Computed values

PBEsol run on hydroxylated α-cristobalite SiO2(101) (single silanols, 4.9 OH/nm²), band of the O-H stretch of weakly hydrogen-bonded OH bonded to Si (the higher in wavenumber of 2 such; 3 modes per cell) at the reacting site before the step O-H* + HfCl4 → O-HfCl3* + HCl, 1.6 nm² cell (remark: such values missed their lab check in r2SCAN+rVV10) finished: intensity-weighted centroid of the harmonic frequencies = 3588 cm-1
r2SCAN run on 2H-tungsten diselenide [P63/mmc, No. 194], oxygen replacing selenium paired with interstitial hydrogen, 2H polytype, at the measured lattice, charge 0, C3v symmetry, local vibrational mode: the 2nd highest of 4, a bend or wag of H across its bond to O, 2-fold degenerate (remark: a nearby empty level may soften the modes too much) finished: harmonic vibrational frequency = 779 cm-1, harmonic wavenumber for a supercell of 72 lattice sites with single-k-point sampling = 768 cm-1, ω_harm (defect H → D) = 603 cm-1, harmonic vibrational frequency with ¹⁸O substituted for ¹⁶O at the defect O atom = 772 cm-1
r2SCAN+rVV10 run on β-Si3N4(0001) covered with NH2 (6.0 nm⁻²) and NH (6.0 nm⁻²), band of the twist of NH2 bonded to two Si (mixed with the Mo-N stretch of N bonded to Mo and Si; one mode per cell) at the reacting site after the step N-H* + MoF6 → N-MoF5* + HF, 1.5 nm² cell (remark: such values missed their lab check in r2SCAN+rVV10; other bonds also changed, which the equation doesn't show; the product may have lower forms) finished: harmonic frequency = 1154 cm-1
PBEsol at r2SCAN's lattice run on zinc-blende InP [F-43m], N on P's site next to a vacancy of P, charge -1, C1 symmetry, local vibrational mode: the highest of 3 finished: harmonic wavenumber for a supercell of 64 lattice sites with single-k-point sampling = 461 cm-1
PBEsol run on adsorbate-free W(110), band of the W-O stretch of O bonded to Mo and three W (mixed with the Mo-O stretch of O bonded to Mo and three W; the 2nd highest in wavenumber of 3 such; 2 modes per cell) at the reacting site after the step MoO2Cl* → MoO2* + Cl* (earlier: MoO2Cl2 dissociates at its bond to Cl), 1.1 nm² cell (remark: such values missed their lab check in r2SCAN+rVV10; other bonds also changed, which the equation doesn't show; the product may have lower forms) finished: intensity-weighted centroid of the harmonic frequencies = 397 cm-1
r2SCAN+rVV10 run on a-InGaZnO4 (6.9 OH/nm²), loss peak (mostly the O-H stretch of hydrogen-bonded OH bonded to Ga and In) in the infrared difference spectrum (after less before, reacting groups only, field normal to the surface, 20 cm-1 line width) of the step O-H* + O-AlCl2* → (O)2AlCl* + HCl (earlier: AlCl3 monomer binds at O-H and loses Cl as HCl), 1.2 nm² cell (remark: such values missed their lab check in r2SCAN+rVV10; one small patch, and a learned potential made the glass; other bonds also changed, which the equation doesn't show; the product may have lower forms) finished: harmonic frequency = 3340 cm-1
rev-vdW-DF2 run on otherwise H-covered Si(001)-2×1, band of the antisymmetric Ge-H stretch of GeH2 bonded to Ge and Si (one mode per cell) at the reacting site after the step Ge2H6(g) → Ge2H5* + H* (at the two atoms of one dimer (bare Si and bare Si)), 2.4 nm² cell (remark: the product may have lower forms) finished: harmonic frequency = 2033 cm-1
rev-vdW-DF2 run on adsorbate-free Mo(110), band of the bend of CH bonded to two C and Ru (mixed with the bend of CH bonded to two C and two Mo; the 6th highest in wavenumber of 6 such; 4 modes per cell) at the reacting site after the step RuCp2 → Ru(C5H5)* + C5H5*, 1.1 nm² cell (remark: such values missed their lab check in r2SCAN+rVV10; the product may have lower forms) finished: intensity-weighted centroid of the harmonic frequencies = 761 cm-1
HSE06 at r2SCAN's lattice run on cubic boron arsenide [F-43m, No. 216], carbon replacing arsenic paired with silicon replacing boron, charge 0, C3v symmetry, local vibrational mode: the highest of 9 finished: harmonic wavenumber for a supercell of 64 lattice sites with single-k-point sampling = 781 cm-1
PBEsol at r2SCAN's lattice run on tetragonal zirconium orthosilicate (ZrSiO4) [I41/amd, No. 141], nitrogen replacing oxygen paired with phosphorus replacing silicon, charge -2, Cs symmetry, local vibrational mode: the 2nd highest of 3, in a phonon gap (remark: its lab check passed, but had no case like this) finished: harmonic vibrational frequency = 760 cm-1
rev-vdW-DF2 run on adsorbate-free Ta(110), band of the skeletal bend at CH bonded to two C and Ru (the lower in wavenumber of 2 such; 2 modes per cell) at the reacting site after the step RuCp2 → Ru(C5H5)* + C5H5*, 1.2 nm² cell (remark: such values missed their lab check in r2SCAN+rVV10; the product may have lower forms) finished: intensity-weighted centroid of the harmonic frequencies = 561 cm-1
rev-vdW-DF2 run on cubic (zinc-blende) ZnS(110) with H2S adsorbed two-thirds molecularly and one-third dissociatively as SH and H, at one molecule per surface Zn site, band of the S-H stretch of hydrogen-bonded SH2 bonded to Zn (the higher in wavenumber of 2 such; one mode per cell), 1.2 nm² cell finished: harmonic frequency = 2164 cm-1
r2SCAN run on bixbyite yttria, nitrogen replacing oxygen paired with an yttrium vacancy defect, charge +4, C1 symmetry, local vibrational mode: the highest of 6, mainly a stretch of O-N (remark: its lab check passed, but had no case like this) finished: harmonic vibrational frequency = 1443 cm-1, harmonic LVM frequency (defect nitrogen as ¹⁵N instead of ¹⁴N) = 1409 cm-1, harmonic wavenumber after ¹⁶O → ¹⁸O isotopic substitution of one oxygen atom 1.24 Å from the defect's nitrogen = 1426 cm-1
RPBE run on 2H-tungsten disulphide, niobium replacing tungsten paired with interstitial hydrogen, 2H polytype, at the measured lattice, charge 0, C2v symmetry, local vibrational mode: the 2nd highest of 5 finished: harmonic vibrational frequency = 1581 cm-1
r2SCAN run on monoclinic hafnia [P21/c, No. 14], tantalum replacing hafnium paired with interstitial hydrogen, charge -1, C1 symmetry, local vibrational mode: the highest of 3, mainly a stretch of Ta-H finished: harmonic vibrational frequency = 1770 cm-1, ω_harm (defect H → D) = 1259 cm-1
PBEsol at r2SCAN's lattice run on bixbyite indium(III) oxide, beryllium replacing indium, charge -1, C1 symmetry, local vibrational mode: the 2nd highest of 3 found about its light atoms (remark: its lab check passed, but had no case like this) finished: harmonic vibrational frequency = 720 cm-1
r2SCAN run on zinc-blende gallium(III) arsenide [F-43m, No. 216], oxygen replacing arsenic paired with silicon replacing gallium, charge +2, Cs symmetry, local vibrational mode: the highest of 4, shared by the defect's O and Si finished: harmonic vibrational frequency = 849 cm-1, harmonic wavenumber for a supercell of 64 lattice sites with single-k-point sampling = 850 cm-1, harmonic wavenumber for ²⁸Si → ³⁰Si isotopic substitution at the Si atom of the defect = 839 cm-1, harmonic vibrational frequency with ¹⁸O substituted for ¹⁶O at the defect O atom = 819 cm-1
PBEsol run on adsorbate-free Ru(0001), band of the antisymmetric deformation of CH3 bonded to three Ru (4 modes per cell) at the reacting site before the step AlMe2* → AlMe* + Me* (earlier: AlMe3 monomer dissociates at its bond to Me), 1.0 nm² cell (remark: such values missed their lab check in r2SCAN+rVV10; one Me had left the Al atom beforehand, which the equation doesn't show; other bonds also changed, which the equation doesn't show) finished: intensity-weighted centroid of the harmonic frequencies = 1218 cm-1
PBEsol run on adsorbate-free Ir(111), band of the skeletal bend at CH bonded to two C and Ir (mixed with the bend of IrH bonded to 9 Ir; the 3rd highest in wavenumber of 3 such; 2 modes per cell) at the reacting site before the step C5H5* + H* → CpH (earlier: CpH dissociates at a bond to H), 1.0 nm² cell (remark: such values missed their lab check in r2SCAN+rVV10) finished: intensity-weighted centroid of the harmonic frequencies = 424 cm-1
PBEsol run on Ge(100)-(2×1), with one SH and one H on each dimer, and every SH on the same side of the row, band of the S-H stretch of weakly hydrogen-bonded SH bonded to Ge (one mode per cell) at the reacting site before the step S-H* + HfCl4 → S-HfCl3* + HCl, 1.3 nm² cell finished: harmonic frequency = 2435 cm-1
RPBE at r2SCAN's lattice run on wurtzite ZnO [P63mc], Cu on Zn's site next to interstitial Li, charge 0, Cs symmetry, local vibrational mode: the highest of 7, mostly of atoms other than the defect's Li (remark: its lab check passed, but had no case like this) finished: harmonic vibrational frequency = 651 cm-1
PBEsol run on adsorbate-free Rh(111), band of the N-H stretch of NH bonded to N and two Rh (one mode per cell) at the reacting site after the step N2H4 → NHNH2* + H* (N2H4 dissociates at a bond to H), 1.0 nm² cell (remark: such values missed their lab check in r2SCAN+rVV10; the product may have lower forms) finished: harmonic frequency = 3330 cm-1
PBEsol run on bare β-Ga2O3(010), band of the antisymmetric Mo-O stretch of O bonded to Ga and Mo (mixed with the Ga-O stretch of O bonded to Ga and Mo; one mode per cell) at the reacting site after the step MoO2Cl2 → MoO2Cl* + Cl*, 1.4 nm² cell (remark: such values missed their lab check in r2SCAN+rVV10; other bonds also changed, which the equation doesn't show; the product may have lower forms) finished: harmonic frequency = 818 cm-1
r2SCAN+rVV10 run on hydroxylated α-Al2O3(1-102), with 4.1 terminal OH and 4.1 bridging OH per nm², gain peak (mostly the O-H stretch of OH bonded to three Al) in the infrared difference spectrum (after less before, reacting groups only, field normal to the surface, 20 cm-1 line width) of the step O-H* + HfCl4 → O-HfCl3* + HCl, 1.2 nm² cell (remark: such values missed their lab check in r2SCAN+rVV10; the product may have lower forms) finished: harmonic frequency = 3761 cm-1
r2SCAN run on zinc-blende GaSb [F-43m], Be on Ga's site next to Ga on Sb's site, charge -1, C3v symmetry, local vibrational mode: the 2nd highest of 2 found about its light atoms finished: harmonic vibrational frequency = 254 cm-1, harmonic wavenumber for a supercell of 64 lattice sites with single-k-point sampling = 250 cm-1
HSE06 run on molybdenite (molybdenum disulphide) [P63/mmc, No. 194], carbon replacing sulfur paired with carbon replacing sulfur, 2H polytype, at the measured lattice, charge -2, D3h symmetry, local vibrational mode: the 2nd highest of 4, shared by the defect's C and C, 2-fold degenerate finished: harmonic vibrational frequency = 710 cm-1
r2SCAN run on hexagonal lanthana, silicon replacing lanthanum paired with strontium replacing lanthanum, charge -2, C1 symmetry, local vibrational mode: the 2nd highest of 2, mainly a stretch of O-Si (remark: its lab check passed, but had no case like this; the structure may be metastable in r2SCAN) finished: harmonic vibrational frequency = 678 cm-1, harmonic wavenumber for ²⁸Si → ³⁰Si isotopic substitution at the Si atom of the defect = 670 cm-1, harmonic wavenumber after ¹⁶O → ¹⁸O isotopic substitution of one oxygen atom 1.72 Å from the defect's silicon = 657 cm-1
r2SCAN run on wurtzite GaN [P63mc], P on N's site next to a vacancy of Ga, charge -3, Cs symmetry, local vibrational mode: the 2nd highest of 3, in a phonon gap (remark: its lab check passed, but had no case like this) finished: harmonic vibrational frequency = 428 cm-1
r2SCAN run on wurtzite aluminum nitride, interstitial hydrogen paired with a nitrogen self-interstitial, charge +1, C1 symmetry, local vibrational mode: the 3rd highest of 4, mainly a stretch of N-N finished: harmonic vibrational frequency = 1263 cm-1, harmonic LVM frequency (defect nitrogen as ¹⁵N instead of ¹⁴N) = 1241 cm-1, harmonic frequency with ¹⁵N substituted for ¹⁴N at an N site 1.35 Å from the defect N atom = 1243 cm-1
r2SCAN run on zinc-blende SiGe, phosphorus replacing germanium paired with antimony replacing silicon, an ordered alloy, charge 0, C3v symmetry, local vibrational mode: the only one, 2-fold degenerate finished: harmonic vibrational frequency = 477 cm-1, harmonic wavenumber for a supercell of 64 lattice sites with single-k-point sampling = 463 cm-1
PBEsol at r2SCAN's lattice run on fluorite calcium fluoride, sodium replacing calcium paired with interstitial hydrogen, charge 0, C2v symmetry, local vibrational mode: the 3rd highest of 4, a bend or wag of H across its bonds to F and F finished: harmonic vibrational frequency = 1050 cm-1
r2SCAN run on cubic carbon (C) [Fd-3m, No. 227], substitutional tin dopant paired with a carbon self-interstitial, charge +1, Cs symmetry, local vibrational mode: the highest of 4 found about its light atoms (remark: the defect has a further local mode, which wasn't calculated) finished: harmonic vibrational frequency = 1970 cm-1, harmonic LVM frequency (defect carbon as ¹³C instead of ¹²C) = 1924 cm-1